DFT results

LaRhF$_6$ (lanthanum rhodium fluoride) in Fm-3m; HSE06; calculated bandgap energy 4.38 eV
MgPaI$_6$ (magnesium protactinium iodide) in C2/m; HSE06; calculated bandgap energy 2.94 eV
Sc-Ag compound Sc$_4$Ag in C2/m; r2SCAN; calculated bandgap energy 0.00 eV
CsSr$_2$PuCl$_8$ (cesium strontium plutonium chloride) in Pmmm; HSE06; calculated bandgap energy 3.50 eV
SrAs$_2$O$_6$ in C2/c; HSE06; calculated bandgap energy 4.86 eV
PtHBr in Ama2; r2SCAN+rVV10; calculated bandgap energy 1.81 eV
K$_3$Ta$_2$AsS$_{11}$ in Cc; HSE06; calculated bandgap energy 2.78 eV; vs measured: optical gap 2.21 eV (powder, electronic absorption spectroscopy)
Ga-Bi compound GaBi in Fm-3m; HSE06; calculated bandgap energy 0.00 eV
C$_{16}$H$_{12}$BrFO$_2$S in P-1; HSE06; calculated bandgap energy 4.41 eV
TlScSb2O8 in Cmmm; HSE06; calculated bandgap energy 2.74 eV
Rb$_4$OI$_2$ in I4/mmm; r2SCAN+rVV10; calculated bandgap energy 1.20 eV
AcCeNa2Te4 in P2/m; HSE06; calculated bandgap energy 2.15 eV